DFT results

HSE06 run on α-quartz silicon(IV) oxide, defect pair of a P atom occupying a Si lattice site and an As atom occupying a Si lattice site, charge -1, spin 1/2, about C1 symmetry, nucleus: O with 1 P at 1.45 Å, 2.76 Å from the atom with the most spin (remark: this charge is never the stable one) finished: p-orbital spin population in the atom's PAW sphere = 0.014 electrons
HSE06 run on ferroelectric orthorhombic hafnium(IV) oxide, Al atom occupying a Hf lattice site, charge 0, spin 1/2, about C1 symmetry, nucleus: O with 1 Al at 1.97 Å and 2 Hf at 2.36 to 2.44 Å, with the most spin (remark: a lower, rearranged state exists; the electron may be partly the host's own) finished: p-orbital spin population in the atom's PAW sphere = 0.667 electrons